Within r²SCAN+SOC, V2Al [Fmmm] is found to have a mean atomic volume of 13.8 A^3/atom. Ag2RbPS4 [I-42m] (on the lattice of Na2RbPS4) was studied in DFT-HSE06, where its theoretical E$_{g}$^dir equals 3.032 eV. ordered Rb0.25K0.75NaS [I4mm] ([100]–[001] shear strain: +3.6%) was studied in SCAN0, where its theoretical E$_{g}$^dir equals 4.492 eV. Mg$_{2}$Cd$_{2}$HgTe$_{5}$ [R3m] was studied in r²SCAN+rVV10+SOC, where its mean atomic volume equals 34.1 A^3/atom. Within sX-LDA, GaBP$_{2}$ [P3m1] (+0.8% biaxial strain in the (10-10) plane) is found to have a theoretical E$_{g}$ of 0.54 eV. Pb$_{6}$CdSe$_{7}$ [I4/mmm] was studied in DFT-HSE06, where its ΔH$_{f}$ equals -0.60 eV per atom. VN$_{2}$F$_{4}$ [P-1] was studied in vdW-DF2 (remark: doubtful), where its harmonic average of the effective mass of holes over crystal directions equals 7.391 mₑ. Within PET-MAD-S 1.6 (machine-learned potential), orthorhombic Cu2GeSe3 [Imm2] is found to have a minimum optical phonon frequency ω$_{min}$ at the Γ point (imaginary modes negative) of 55.58 cm⁻¹.